Calculated properties

Within rev-vdW-DF2//r²SCAN+rVV10, the reaction O-GaMe2* + AcOH → O-GaMe(OAc)* + CH4 (co-reactant's ligand exchange; following O-H* + GaMe3 → O-GaMe2* + CH4; the grafted Ga is bonded to one O and one OH of the surface) on α-cristobalite SiO2(101) slab with 4.9 single Si–OH groups per square nanometer of surface (simulation box cross-sectional area: 1.63 nm2) (remark: not checked against measurements; includes a rearrangement after desorption) is found to have a desorption energy of the gaseous product of -0.19 eV.